Calculations on a neutral H interstitial in Ge4Si in P-1 (30-atom cell) with PBE yield a calculated gap between the highest occupied and lowest unoccupied levels of 0.000 eV.

Calculations on Mg3ZnS4 in Pm-3m with PBE yield a calculated gap between the highest occupied and lowest unoccupied levels of 0.142 eV.

With PBEsol, we obtain for a neutral Ga vacancy (4-fold site) in GaLuO3 in Cm (30-atom cell) a calculated gap between the highest occupied and lowest unoccupied levels of 0.000 eV.

With PBEsol, we obtain for the Si_{Ga} defect (site 5 of 5) in Al3Ga5As8 in P3m1, No. 156 (on 1 of 15 sublattice sites) a calculated gap between the highest occupied and lowest unoccupied levels of 0.000 eV.

With PBE+D3(BJ), we obtain for the V_{P}^0 defect in AlBNP in P-6m2, No. 187 (supercell size: 48 atoms) a calculated gap between the highest occupied and lowest unoccupied levels of 0.000 eV.

Calculations on the V_{Te}^0 defect in wurtzite CdTe (supercell size: 36 atoms) with HSE06 yield a calculated gap between the highest occupied and lowest unoccupied levels of 1.615 eV.

With PBEsol, we obtain for Bi substituting for Ge (next to 4 Ge) in Si3Ge5 in P-43m (1 in 20) a calculated gap between the highest occupied and lowest unoccupied levels of 0.000 eV.

Calculations on the V_{C}^0 defect (4-fold site) in Al6C3N2 in R-3m, No. 166 (supercell size: 33 atoms) with LDA yield a calculated gap between the highest occupied and lowest unoccupied levels of 0.023 eV.

Calculations on Cl substituting for O (site 3 of 4) in Cu4InGa3O8 in P-3m1 (12.5% Cl) with r2SCAN yield a calculated gap between the highest occupied and lowest unoccupied levels of 0.000 eV.

Calculations on a neutral Mo-on-S antisite in Mo2SSe2Te in P3m1 (24-atom cell) with r2SCAN yield a calculated gap between the highest occupied and lowest unoccupied levels of 0.190 eV.

Calculations on the Sb_{W} defect (next to 6 Se) in MoWSe2Te2 in P3m1, No. 156 (doped with 16.7% antimony) with LDA yield a calculated gap between the highest occupied and lowest unoccupied levels of 0.000 eV.

With PBE, we obtain for the Al_{In}^0 defect (site 5 of 5) in AlIn5N6 in P3m1, No. 156 (supercell size: 36 atoms) a calculated gap between the highest occupied and lowest unoccupied levels of 0.099 eV.

Calculations on Sn3Si15Ge16Sb2 in Cm, No. 8 (middle one of the dopant pairs) with PBEsol yield a calculated gap between the highest occupied and lowest unoccupied levels of 0.000 eV.

Calculations on the Zr_{Hf}^0 defect (site 3 of 3) in ZrHf3Se5Te3 in Pm, No. 6 (supercell size: 24 atoms) with PBE yield a calculated gap between the highest occupied and lowest unoccupied levels of 0.000 eV.

With SCAN, we obtain for C substituting for N (site 3 of 5) in Ga4Al4N5P3 in Pm (20% C) a calculated gap between the highest occupied and lowest unoccupied levels of 0.000 eV.

With PBE, we obtain for the As_{Ga}^0 defect in GaInAs2 in P3m1, No. 156 (supercell size: 36 atoms) a calculated gap between the highest occupied and lowest unoccupied levels of 0.000 eV.

With LDA, we obtain for the Ga_{Mg}^0 defect in Ga2TlLa3Mg3 in P3, No. 143 (supercell size: 27 atoms) a calculated gap between the highest occupied and lowest unoccupied levels of 0.000 eV.

With PBE0, we obtain for graphite (C) in P63/mmc, No. 194 a calculated gap between the highest occupied and lowest unoccupied levels of 0.000 eV.

Calculations on HgCdSTe in P3m1, No. 156 (+0.8% biaxial strain in the (0001) plane, indexed on the ordered cell) with HSE06 yield a calculated gap between the highest occupied and lowest unoccupied levels of 0.000 eV.

With PBE+D3(BJ), we obtain for the Sn_{In} defect in β-InSe (on 1 of 16 sublattice sites) a calculated gap between the highest occupied and lowest unoccupied levels of 0.000 eV.

With LDA, we obtain for the V_{Ge}^0 defect in antifluorite Ca2Ge (supercell size: 48 atoms) a calculated gap between the highest occupied and lowest unoccupied levels of 0.000 eV.

Calculations on the Cu_{i}^0 defect in Ge5C3 in P-43m, No. 215 (supercell size: 32 atoms) with SCAN yield a calculated gap between the highest occupied and lowest unoccupied levels of 0.000 eV.

Calculations on the V_{S}^0 defect in Mo2SSe3 in P3m1, No. 156 (supercell size: 24 atoms) with PBE+D3(BJ) yield a calculated gap between the highest occupied and lowest unoccupied levels of 0.086 eV.

Calculations on the La_{Rb} defect in Mo3RbTe3 in P63/m, No. 176 (on 1 of 4 sublattice sites) with PBEsol yield a calculated gap between the highest occupied and lowest unoccupied levels of 0.000 eV.